First-principles data

wurtzite AlN, S substitutional on N paired with a S substitutional on N, q = 0
functional: r2SCAN meta-GGA
Q_Al (Bader, single atom at r = 1.8 Å from the defect centre): 1.21 e
Q_Al (Bader, single atom at r = 2.6 Å from the defect centre): 2.38 e
average Bader charge of 2 Al atoms 2.7 Å from the defect center: 2.38 e
Q_Al (Bader, single atom at r = 2.8 Å from the defect centre): 2.39 e
Q_N (Bader, single atom at r = 2.8 Å from the defect centre): -2.39 e
Q_N (Bader, single atom at r = 2.9 Å from the defect centre): -2.40 e

NH-terminated TiN(111) (1 ML of NH on the sites of the next N layer), Al atom (bonded to 3 C, and to N of the surface) of intact adsorbed AlEt3, 1.08 nm⁻² coverage
functional: r2SCAN on r2SCAN+rVV10 geometries
remark: an idealized termination; the hole is probably overscreened in this small cell
Bader charge on core-ionised Al, counting the hole's positive charge: 2.31 e
increase in the adsorbate's Bader electron population with the core hole (an overestimate of the charge transfer): 0.38